DFT results

Stillinger-Weber (force field) gives ordered Hg0.5Zn0.5S (P6_3mc, hexagonal) (shear strain of +6.75% between the [1-100] and [0001] directions) a total energy per atom referenced to zero strain of 7.175 meV/atom and a tangential stress of 1.545 GPa. PBEsol predicts that hawleyite (CdS) (+2% [001] uniaxial strain, lateral dimensions fixed) has a total energy per atom referenced to zero strain of 1.767 meV/atom and an applied uniaxial stress (σ > 0 for tension) of 1.463 GPa. PBE predicts that Al3 Ba3 Ge2 Si1 (R32, rhombohedral) ((0001) plane strained biaxially by +4.5%, remaining dimensions unchanged) (remark: doubtful) has a total energy per atom referenced to zero strain of 39.86 meV/atom. PBE gives a two-dimensional structure of Se4 Sn1 Ti1 (under an in-plane biaxial strain of +1.6%) a total energy per atom referenced to zero strain of 3.731 meV/atom and a mean in-plane 2D stress (positive = tensile) of 1.054 N/m. GFN1-xTB (tight binding) gives Ge5Si3 (P3m1) (+1.5% biaxial strain in the (0001) plane) a total energy per atom referenced to zero strain of 4.940 meV/atom and a mean biaxial stress (tension positive) of 2.198 GPa. PET-MAD-S 1.6 (machine-learned potential) predicts that C1 N1 Nb1 Ta1 (P3m1, trigonal) ((0001) biaxial strain, ε = -1.2%) has a total energy per atom referenced to zero strain of 5.885 meV/atom and a mean biaxial stress (tension positive) of -7.494 GPa. SevenNet-l3i5 (machine-learned potential) predicts that TaNbP2 (Pc) (+3% biaxial strain in the (001) plane) has a total energy per atom referenced to zero strain of 32.39 meV/atom and a mean biaxial stress (tension positive) of 10.54 GPa. rigid-ion Morse (force field) predicts that Co1 Ge1 Mg1 O4 (Imma, orthorhombic) ((010) plane strained biaxially by +1%, remaining dimensions unchanged) has a total energy per atom referenced to zero strain of 2.483 meV/atom and a mean biaxial stress (tension positive) of 3.689 GPa. EAM (force field) gives Co1 Fe1 (Pm-3m, cubic) (+2% axial strain in the [111] direction) a total energy per atom referenced to zero strain of 4.088 meV/atom and an applied uniaxial stress (σ > 0 for tension) of 5.550 GPa. SevenNet-0 (machine-learned potential) predicts that Fe5 Ni2 Pt3 (P4/mmm, tetragonal) ((100) plane strained biaxially by -4.5%, remaining dimensions unchanged) has a total energy per atom referenced to zero strain of 81.46 meV/atom and a mean biaxial stress (tension positive) of -25.34 GPa. PET-OMat-S (machine-learned potential) predicts that akimotoite (MgSiO3) (R-3, rhombohedral) (-1% axial strain in the [0001] direction) has a total energy per atom referenced to zero strain of 0.903 meV/atom and an applied uniaxial stress (σ > 0 for tension) of -3.217 GPa. Vashishta (force field) gives zinc-blende InP (F-43m) (+2% biaxial strain in the (001) plane) a total energy per atom referenced to zero strain of 5.754 meV/atom and a mean biaxial stress (tension positive) of 1.789 GPa. EAM (force field) predicts that Co1 Cu4 Ni2 (Imm2, orthorhombic) (+0.75% axial strain in the [010] direction) has a total energy per atom referenced to zero strain of 0.203 meV/atom and an applied uniaxial stress (σ > 0 for tension) of 0.756 GPa. SevenNet-0 (machine-learned potential) predicts that Nb1 O8 Ti2 V1 (Pmmm, orthorhombic) ((100) biaxial strain, ε = -1%) has a total energy per atom referenced to zero strain of 1.921 meV/atom and a mean biaxial stress (tension positive) of -2.758 GPa. SevenNet-l3i5+D3(BJ) (machine-learned potential) predicts that Al1 Ga1 In4 S3 Se3 (Cm, monoclinic) ((001) biaxial strain, ε = +1%) (remark: doubtful: it relaxed to a cell whose proportions differ from the given one's by over 8%) has a total energy per atom referenced to zero strain of 1.069 meV/atom and a mean biaxial stress (tension positive) of 0.753 GPa. PBEsol gives a sheet of Hf2TiSnS8 (+1.5% uniaxial strain in its plane, at right angles to a shortest lattice vector, other dimensions held) a total energy per atom referenced to zero strain of 1.671 meV/atom and an in-plane uniaxial stress (+ tensile, − compressive) of 1.053 N/m. PET-OMat-S (machine-learned potential) predicts that ordered Ge0.5Si0.5O2 (Cmmm, orthorhombic) ((001) biaxial strain, ε = +1.5%) has a total energy per atom referenced to zero strain of 4.375 meV/atom and a mean biaxial stress (tension positive) of 5.061 GPa. PBEsol gives ordered Sn0.25Si0.75 (P3m1, trigonal) (+3.6% [1-100] uniaxial strain, lateral dimensions fixed) a total energy per atom referenced to zero strain of 11.99 meV/atom and an applied uniaxial stress (σ > 0 for tension) of 4.588 GPa. SevenNet-l3i5 (machine-learned potential) predicts that TaNbAsP (Cm) (+2.4% uniaxial strain along [010]) has a total energy per atom referenced to zero strain of 5.628 meV/atom and an applied uniaxial stress (σ > 0 for tension) of 4.434 GPa. GFN1-xTB (tight binding) gives ordered Zr0.25Ti0.75N (Cmmm, orthorhombic) ((001) biaxial strain, ε = +0.8%) a total energy per atom referenced to zero strain of 1.883 meV/atom and a mean biaxial stress (tension positive) of 3.462 GPa. GFN1-xTB (tight binding) gives ZrTi3O8 (P-4m2) (-2.4% biaxial strain in the (110) plane) a total energy per atom referenced to zero strain of 7.634 meV/atom and a mean biaxial stress (tension positive) of -4.759 GPa. Tersoff (force field) gives high quartz (SiO2) (+3% axial strain in the [1-100] direction) a total energy per atom referenced to zero strain of 3.515 meV/atom and an applied uniaxial stress (σ > 0 for tension) of 2.715 GPa. PET-MAD-S 1.6+D3(BJ) (machine-learned potential) predicts that Al4 N5 Y1 (R-3m, rhombohedral) ((10-10) biaxial strain, ε = -1%) has a total energy per atom referenced to zero strain of 3.042 meV/atom and a mean biaxial stress (tension positive) of -5.276 GPa. MACE-MPA-0 (machine-learned potential) predicts that Li3 P1 S4 (I-42m, tetragonal) ((110) plane strained biaxially by +1.5%, remaining dimensions unchanged) has a total energy per atom referenced to zero strain of 1.792 meV/atom and a mean biaxial stress (tension positive) of 0.931 GPa.